DFT results

Crystal	Symmetry	Case	Theory	Remark	Result
dissociation of adsorbed CH3CH(CH3)NC(CH3)N into adsorbed CH3C(CH3)NC(CH3)N and H on Cu(111)	-	-	RPBE//rev-vdW-DF2	-	barrier height from the adsorbed reactant to the transition state 1.02 eV
beta-Ga2O3	C2/m	Re on Ga's site, on the 4i site with 6 O neighbours at a mean 2.00 Å	HSE06	-	nearest-neighbour distance d_NN of Re (neighbour: O), charge +4 1.79 Å; Re displacement from the ideal lattice site, charge state +4 0.04 Å; nearest-neighbour distance d_NN of Re (neighbour: O), charge +3 1.87 Å; Re displacement from the ideal lattice site, charge state +3 0.01 Å; nearest-neighbour distance d_NN of Re (neighbour: O), charge +2 1.87 Å; Re displacement from the ideal lattice site, charge state +2 0.04 Å
gas-phase reaction AlHI2 → AlI + HI	-	-	transition-state theory on ωB97M-V//PBE0-D3(BJ) with Lindemann falloff	this method missed its lab check on main-group rates	log10 of the rate constant in s⁻¹ at 300 °C in 100 Pa of N2 -10.8
methylated amorphous SiO2 (a model of SiOCH), with 2.8 Si-CH3 and 1.4 OH per nm²	-	reaction [C2H3O2]* + HfCl4 → Cl* + [C2H3O2]HfCl3 at a full inhibitor layer of acetic acid (bound by AcOH + OH* → C2H3O2* + H2O; 0.7 per nm²), 1.45 nm² cell	r2SCAN+rVV10	not checked against measurements; one patch of a glass that a learned potential made; the slab may have a lower form	transition-state energy relative to the separated reactants 0.24 eV; barrier height measured from the adsorbed state 1.23 eV; E(adsorbed products) − E(separated reactants) -0.41 eV; ΔE_r for non-interacting reactants going to non-interacting products 0.04 eV
cubic Al2Lu	Fd-3m	lutetium self-interstitial	RPBE	not checked against measurements; its lowest form is Lu on Al's site plus Al interstitial	E_f,eff (300 °C, stoichiometric composition) 4.48 eV; E_b for Lu on Al's site and Al interstitial (isolated defects minus complex) 0.72 eV
clean Cu2O(111)	-	reaction Cu* + NbF5(g) → [1 Nb in Cu's place, with 4 F adsorbed]* + CuF(g) at a top Cu atom (originally bonded to 1 O), A = 1.24 nm² per surface cell	r2SCAN+rVV10	not checked against measurements; another spin state is close in energy; its electronic state is in doubt; the new atom lies far from the old one's site	conversion-step reaction energy (negative = exothermic) 1.24 eV
Ruddlesden–Popper (RP) compound Sr4Ti3O10	-	stress-free, space group Cmce, the ideal Ruddlesden-Popper cell's axes a ≤ b	LDA	the same calculation in PBEsol on the r2SCAN+rVV10 structure missed its lab check	ε_∞,aa 5.76; high-frequency dielectric constant along b 5.76; cc component of the high-frequency dielectric tensor ε_∞ 5.53
an adlayer of cymene on Ru(0001)	-	1.59 nm² cell, cymene: p-cymene	rev-vdW-DF2	not checked against measurements; a forced packing, past saturation	average binding energy per adsorbate at 2.5 per nm², with negative meaning bound -1.34 eV
amorphous indium gallium zinc oxide with an atomic ratio of In:Ga:Zn = 1:4:1	-	Ga atom (neighbours O at 1.82, 1.87 and 1.94 Å; H at 1.56 Å; nearest metal Zn at 3.02 Å; 1.56 Å from the defect) at an O vacancy holding two H (charge +2; as one H on metal and a hydroxyl; the missing O was bonded to 3 Ga; nearest metals Ga at 1.8 Å, Ga at 2.4 Å, Ga at 2.8 Å, Ga at 2.9 Å and Ga at 3.1 Å)	LAK ΔSCF on r2SCAN geometries	not checked against measurements; a learned potential made the glass; without the cell's charged background, about 0.2 eV higher per unit of positive charge	Ga 2p chemical shift in binding energy, referenced to the average of all Ga sites in the defect-free film 0.00 eV
amorphous indium gallium zinc oxide with an atomic ratio of In:Ga:Zn = 3:1:1	-	O atom (bonded to 2 In and 1 Ga; 2.97 Å from the defect) at an O vacancy holding two H (charge +2; as one H on metal and a hydroxyl; the missing O was bonded to 1 In and 3 Zn; nearest metals In at 2.0 Å, Zn at 2.1 Å, Zn at 2.3 Å, Zn at 2.8 Å and Zn at 3.1 Å)	LAK on r2SCAN geometries	such values missed their lab check; a learned potential made the glass	¹⁷O quadrupole coupling constant (C_Q) 2.96 MHz
4H-SiC	P63mc	B on Si's site next to interstitial O, 4H polytype, charge 0, spin 1/2, on the hexagonal site of Si, about C1 symmetry, nucleus: Si with 4 C at 1.86 to 1.91 Å, 1.86 Å from the atom with the most spin	r2SCAN on HSE06 geometries	-	Voronoi spin population of the atom -0.005 electrons
gaseous Cr(CO)2	-	name: dicarbonylchromium	ωB97X-D3(BJ)	-	minimum center–ligand bond length r(Cr–C) 1.977 Å; maximum Cr–C distance (central atom to ligand) 2.011 Å; C–Cr–C angle 180 deg
model native oxide of W: a-WO3, 4.1 OH nm⁻²	-	reaction O-[C3H9Si]* + MoO2Cl2 → O-MoOCl2(O[C3H9Si])* at a full inhibitor layer of (dimethylamino)trimethylsilane (bound by SiMe3(NMe2) + H* → SiC3H9* + C2H7N; 2.7 per nm²), 1.46 nm² periodic slab, gas held at 10 Pa	transition-state theory on HSE06-D3(BJ)//r2SCAN+rVV10	not checked against measurements; one patch of a glass that a learned potential made; with estimated vibrations	common logarithm of the forward reaction rate coefficient (per second, from the adsorbed state) at 400 °C -3.0
H atom transfer from adsorbed HN(CH3)2 to the Al-terminated RuAl(100) surface, leaving N(CH3)2*	-	-	harmonic transition-state theory on rev-vdW-DF2	this method missed its lab check on barriers	log10(k_f/s⁻¹) at 200 °C 5.3; log10(k_f/s⁻¹) at 300 °C 6.7; log10(k_f/s⁻¹) at 400 °C 7.8; lg(k_rev/s⁻¹) at 300 °C, site-normalised, unit coverages 4.7; log10 of the reactive uptake coefficient per gas-surface collision at T = 300 °C -1.0
amorphous indium gallium zinc oxide with an atomic ratio of In:Ga:Zn = 4:2:3	-	In atom (with a share of the trapped electrons; neighbours O at 2.10, 2.11 and 2.16 Å; nearest metal Zn at 2.65 Å; 2.86 Å from the defect) at interstitial H (charge -1; as a hydroxyl; nearest metals In at 2.6 Å, In at 2.8 Å, Zn at 2.8 Å, In at 2.9 Å and Zn at 3.0 Å)	r2SCAN ΔSCF	not checked against measurements; a learned potential made the glass; it may ionize in a larger cell; metals trap two of the electrons, and in HSE06 such forms are almost never as stable as charge +1; without the cell's charged background, about 0.2 eV higher per unit of positive charge	In 3d chemical shift in binding energy, referenced to the average of all In sites in the defect-free film -0.83 eV
Ag	Fm-3m	In-Pd pair (In on Ag's site and Pd on Ag's site), 108-site supercell, 4.12 Å apart, on lattice sites 4.11 Å apart, sharing 4 host neighbours	r2SCAN	-	shortest Pd-Ag interatomic distance 2.88 Å; offset Δr(Pd) from the lattice site 0.02 Å
Li single atom on pristine 1T-phase PtS2 monolayer, free-standing	-	-	HSE06+rVV10 on r2SCAN+rVV10 geometries	the same calculation in r2SCAN+rVV10 missed its lab check	maximum binding energy over all sites, relative to the free atom (positive = bound) 2.10 eV; penetration transition-state energy vs. free atom 0.48 eV
monoclinic (P21/c) Hf0.5Zr0.5O2 with La on 6.25% of the cation sites and Ta on 6.25% of the cation sites	-	stress-free, one quasi-random Hf14Zr14La2Ta2O64 cell	HSE06	not checked against measurements	min(a_pc, b_pc, c_pc) 5.174 Å; intermediate axis length of the pseudocubic unit cell 5.205 Å; longest pseudocubic lattice parameter 5.353 Å
amorphous InGaZnO4 cooled from the melt at 270 K/ps	-	Zn atom (bonded to 5 O; 3.87 Å from the defect) at an O vacancy holding one H (charge +1; as H on metal; the missing O was bonded to 2 In and 1 Ga; nearest metals Ga at 1.9 Å, In at 2.1 Å, In at 2.5 Å, Ga at 3.5 Å and In at 3.5 Å)	LAK on r2SCAN geometries	such values missed their lab check; a learned potential made the glass	QCC C_Q for Zn-67 25.7 MHz
near-interface V_O, SiO2 on the polar faces of Al0.25Ga0.75N	-	1.0 Å into the amorphous SiO2 from interface 1, the metal face, (0001), of Al0.25Ga0.75N against SiO2, total charge 0, reaction: the O vacancy + H2 → 2 H on its cations	HSE06	one path at one site in one model; not checked against measurements	reverse energy barrier 1.37 eV
polar orthorhombic (Pca21) Hf0.5Zr0.5O2 with Ti on 6.25% of the cation sites	-	(111)-oriented film at +1% biaxial strain, single Hf15Zr15Ti2O64 special quasirandom structure, lowest unconstrained polarization-switching path found for 32 formula units	r2SCAN	not checked against measurements	polarization reversal barrier 44.4 meV per formula unit
gas-phase insertion WH2Cp2 + SiH2 → WH(SiH3)Cp2	-	-	transition-state theory with Eckart tunneling on PW6B95-D3(BJ)//ωB97X-D3(BJ)	the same calculation in ωB97M-V missed its lab check on rates; in ωB97M-V at 300 °C it's limited by collisions, so only an upper bound; overstated, as the saddle lies below the reactants; may be far slower at low pressure	log10 of the high-pressure-limit rate constant (cm³ molecule⁻¹ s⁻¹) at 100 °C -9.4; log10 of the high-pressure-limit rate constant (cm³ molecule⁻¹ s⁻¹) at 200 °C -9.3; log10 of the high-pressure-limit rate constant (cm³ molecule⁻¹ s⁻¹) at 300 °C -9.3; log10 of the high-pressure-limit rate constant (cm³ molecule⁻¹ s⁻¹) at 400 °C -9.3
the transition state of the gas-phase ligand exchange SnCl4 + Si2H6 → SnHCl3 + SiH3SiH2Cl	-	singlet path	ωB97X-D3(BJ)	-	unsigned imaginary frequency ν_i 310 cm-1; additional inter-reactant Sn–Si bond distance 3.22 Å; Sn-Si MBO (additional reactant–reactant bond) 0.16; Hirshfeld charge of the first reactant fragment -0.03 e
1T-HfS2	-	hydrogen substitutional on sulfur	r2SCAN+rVV10 with HSE06 band edges + a hydrogenic model with r2SCAN's band mass	this method missed its lab check	transition level ε(+/0) measured from the VBM 1.83 eV; transition level ε(+/0) measured down from the CBM 0.02 eV
splitting of a free SbFCl molecule into neutral SbCl and F fragments	-	-	CCSD(T)//ωB97X-D3(BJ)	not checked against measurements	energy required to break the bond at T = 0 K 4.35 eV
Be-substituted rocksalt MgO (2 Be_Mg per 16-f.u. cell)	-	one quasi-random cell, (111) film at +2% biaxial strain, space group P1, pseudocubic axes a ≤ b ≤ c, single domain at 0 K and fixed strain	PBEsol	the same calculation in r2SCAN+rVV10 missed its lab check; r2SCAN+rVV10 misses the rise in permittivity seen in real (Be,Mg)O films	minimum eigenvalue of the total (electronic + ionic) dielectric tensor 10.4; middle eigenvalue of the static dielectric tensor 10.9; largest principal component of the total (electronic + ionic) static dielectric tensor 11.7
substrate-free ZrO2 film 2 cation layers thick, cut parallel to the (110) plane of the tetragonal P42/nmc crystal	-	planes indexed using lattice constants 3.6, 3.6, 5.2 Å, after adsorption of 2 H2O on each face of the 26 Å² cell	r2SCAN+rVV10	not checked against measurements	relative energy (references: bulk monoclinic P21/c and free H2O, 0 K) -123.4 meV per cation; energy of the parent bulk crystal relative to the bulk monoclinic (P21/c) phase 60.9 meV per cation
platinum (111) surface, bare before adsorption, with 7.5 × 10¹⁴ O atoms/cm² adsorbed	-	reaction H2O(g) → O(surface) + H2(g), A = 0.80 nm² per surface cell	RPBE//r2SCAN+rVV10	r2SCAN+rVV10 missed its lab check; a rebuilt layer, which a real surface needn't reach; r2SCAN+rVV10's magnetism here may be an artefact	mean reaction energy between zero coverage and this coverage 1.75 eV
amorphous Ga-Zn mixed oxide with a molar Ga-to-Zn ratio of 1:1	-	Zn atom (bonded to 4 O at 1.90 to 2.07 Å), quenched sample no. 1, free of defects	r2SCAN with semicore states	such values missed their lab check; a learned potential made the glass	QCC C_Q for Zn-67 -25.5 MHz
gas-phase dissociative ionization e⁻ + BuPO3H2 → CH3CH2CH2CH2P(O)OH + OH⁺ + 2 e⁻	-	parent molecule: butylphosphonic acid	ωB97M-V//ωB97X-D3(BJ)	not checked against measurements	thermodynamic energy threshold E_thr at 0 K 18.10 eV
Gd-doped zinc-blende Al0.75Sc0.25N (16.7% of cations replaced)	-	fully relaxed Al28Sc12Gd8N48 supercell, one special quasi-random structure	r2SCAN	not checked against measurements	energy relative to the wurtzite phase 114.7 meV per formula unit
β-Si3N4	-	oxygen substitutional on nitrogen complexed with a vacant nitrogen site, most stable configuration on the diffusion path	HSE06	a rival form or path lies close; the pair may not be bound; not checked against measurements	lowest eigenvalue of the elastic dipole tensor in charge state +2, with the Fermi level at the VBM (positive for lattice expansion) -15.8 eV; P_2 (principal elastic dipole components ordered P_1 ≤ P_2 ≤ P_3, positive = expansive), q = +2, E_F = E_VBM -4.5 eV; P_1 in the +2 charge state for E_F = E_v (elastic dipole principal values ordered P_1 ≥ P_2 ≥ P_3, positive for dilatation of the crystal) 8.5 eV